Computed values

| compound | symmetry | theory | volume [Å³/atom] |
|---|---|---|---|
| LiCo₅Mn₆Si₁₂N₂₄ | P1 | r2SCAN meta-GGA | 10.4 |
| Mg₃NiFe₂O₄(BO₃)₂ | Pbam | r²SCAN+U | 9.5 |
| bismuth uranate | P2₁/c | r2SCAN meta-GGA | 15.0 |
| TaPtTe₃ (tantalum platinum telluride) | P2₁/m | r²SCAN+rVV10 | 25.8 |
| MgCoSb₆ (magnesium cobalt antimonide) | C2/m | r²SCAN+rVV10 | 26.6 |
| TiGe₂N₄ | P3̄m1 | r2SCAN meta-GGA | 11.5 |
| intermetallic Co₃Ni₄ | I4/mmm | r2SCAN meta-GGA | 10.6 |
| intermetallic SrNiAg | Cmcm | r2SCAN meta-GGA | 22.9 |
| TaN2 | C2/m | r2SCAN meta-GGA | 11.6 |
| MnOF | Pmmn | r²SCAN+rVV10 | 10.8 |
| MnFeSe2I | P21/c | r²SCAN+rVV10 | 25.2 |
| PdSc2O4 | P4/ncc | r2SCAN meta-GGA | 11.6 |
| W₄Si₃ (tungsten silicide) | P4/nmm | r2SCAN meta-GGA | 14.3 |
| Na₃AgPd₂Te₄ (sodium silver palladium telluride) | Pmn2₁ | r²SCAN+rVV10 | 25.8 |
| intermetallic CaHf₅Pd | P1 | r2SCAN meta-GGA | 23.4 |
| Ba₃P₂F₄ | C222₁ | r2SCAN meta-GGA | 23.4 |